We ran HISS on Ca3Zn2Ga (P4/mmm) (-1% biaxial strain in the (100) plane) and found that its atomic volume is 25 A^3/atom.